Computed values

Calculations on Co3Al3Si4 (space group Im-3m) with r2SCAN yield a net spin moment of 0.0 μ_B/atom.
Calculations on InV2O5(110) surface (space group Cmcm, #63) with r2SCAN yield a surface formation energy of 1.0 J/m^2.
With HSE06, we obtain for AgGaO2 (space group Pna2_1, #33) a computed bandgap of 1.9 eV. Measurements on it find a band gap of 2.18 eV (β, cristobalite structure).
Calculations on Ca2TeCl2 (space group P-3m1, #164) with r2SCAN+rVV10 yield a computed bandgap of 3.0 eV.
Calculations on As3Te2S (space group P-3m1, #164) with rVV10 yield a cell volume per atom of 26 A^3/atom.
Calculations on Zr3Cu4Si2 (space group P-62m, #189) with r2SCAN yield a ρ(300 K) for 8 nm × 8 nm wire (r2SCAN, SOC-corrected where applicable) of 94.9 μΩ cm, an electron transport relaxation time τ_tr at 300 K (Drude model, r2SCAN, incl. any SOC correction) of 13.7 fs, a phonon-limited resistivity at 77 K from the Ziman formula (r2SCAN, including any spin-orbit correction) of 10.67 μΩ cm, a plasma energy ħω_p calculated with r2SCAN, including any SOC shift of 2.15 eV, a temperature coefficient of the phonon-limited resistivity at 300 K of 0.374 % per K and a resistivity anisotropy ρ_max/ρ_min (r2SCAN, with any spin-orbit correction) of 1.23.
Calculations on thortveitite-type Sc2Ge2O7 (space group C2/m, #12) with r2SCAN with the gap of HSE06, with independent particles yield a largest principal refractive index in the long-wavelength limit of 1.84 and a Wemple–DiDomenico oscillator energy of 10.6 eV.
With r2SCAN+rVV10, we obtain for Fe4Ir (space group I4/m, #87) a density of 11.20 g cm⁻³, an E_hull (compound itself excluded from the hull) of 4 meV/atom, a cohesive energy E_c of 5.59 eV atom⁻¹ and an electronic density of states at the Fermi level N(E_F) of 0.43 per eV per atom.
With r2SCAN, harmonic, we obtain for stannite Cu2CdSnS4 a highest phonon frequency calculated with r2SCAN of 356 1/cm, a min. cell-doubling phonon freq. (r2SCAN, imaginary as negative) of 46 1/cm, an upper edge divided by lower edge of the lowest-frequency gap in the r2SCAN phonon spectrum (set to 1 without a gap) of 1.53, a 1D u_rms(Sn) at 0 K (r2SCAN) of 0.0384 Å, a centroid of the Sn-projected phonon DOS calculated with r2SCAN of 141 1/cm and a mean force constant of Sn (r2SCAN) of 206 N/m.
With r2SCAN with independent particles and HSE06's gap, where absorption reaches 1 per μm, we obtain for wurtzite-derived Mg2SbN3 (gap: HSE06, wavelength: 775, thickness: 500) an absorption onset (α = 1 μm⁻¹) of 2.81 eV.
Calculations on Sc12MgNi6 (space group Im-3, #204) with r2SCAN, from the optical spectrum yield a plasma frequency ω_p of the free electrons of 1.55 eV.
With r2SCAN, we obtain for PbZrO4 (space group P2/c) (temperature: 300) a r2SCAN BTE lattice thermal conductivity along c at 300 K of 10.36 W/m-K.
With r2SCAN with the coupling to phonons, we obtain for GaTi3N2 (space group P6_3/mmc, #194) a γ (r2SCAN, with SOC correction if any) of 12.27 mJ/(mol K²).
With phonons alone in r2SCAN, at 300 K, we obtain for ErNi2Si2 (space group I4/mmm, #139) an electron mean free path λ at 300 K (r2SCAN) of 6.9 nm.
Calculations on Zr5CuBi3 (space group P6_3/mcm, #193) with r2SCAN yield a net spin moment of 0.0 μ_B/atom.
Calculations on Ba3MoO6(11-2) surface (space group P2_1/c, #14) with r2SCAN+U yield a surface formation energy of 0.7 J/m^2.
With r2SCAN+DMFT at 600 K with no U on the anions, paramagnetic, from the conductivity under 0.5 eV, we obtain for ZnTi3N2 (space group P6_3/mmc, #194) a DMFT plasma frequency from the optical conductivity below 0.5 eV of 3.73 eV.
With Boltzmann equation in r2SCAN, we obtain for La2ZnO4 (space group P4_2/ncm, #138) (temperature: 300) a mean relative spectral width of the phonon modes at 300 K from Boltzmann transport theory at the r²SCAN level of 22.53 %.
Calculations on Sc6Ru5Ag (space group Immm, #71) with r2SCAN yield a ρ_ph(300 K) along the best-conducting direction (r2SCAN) of 7.89 μΩ cm.
Calculations on ThSe (space group Fm-3m) with r2SCAN yield a density of 9.84 g cm⁻³, an E_hull (compound itself excluded from the hull) of 8 meV/atom, a cohesive energy E_c of 5.94 eV atom⁻¹ and an electronic density of states at the Fermi level N(E_F) of 0.72 per eV per atom. Measurements on it find a density of 10.18 g/cm³ (NaCl type, X-ray density, X-ray diffraction).
With r2SCAN, we obtain for Na2AuBi (space group Cmcm) a cell volume per atom of 27 A^3/atom.
Calculations on Mn4Co3 (space group I4/mmm, #139) with r2SCAN yield a maximum on-site magnetic moment of 3.29 μB, a volume magnetization μ_0M of 0.00 T, a magnitude of the spin polarisation P at the Fermi energy of 0.00 % and a ferromagnetic stabilization energy relative to the lowest competing magnetic order of -80 meV per magnetic atom.
Calculations on WAlSi (space group P3_212, #153) with the Boltzmann equation for a metal (r2SCAN, scaled by Ziman's formula, with PBEsol's spin-orbit correction) yield a phonon-limited resistivity at 77 K from the Ziman formula (r2SCAN, including any spin-orbit correction) of 6.87 μΩ cm.
With r2SCAN, we obtain for BaIrIn6(001) surface (space group Immm, #71) a surface formation energy of 0.7 J/m^2.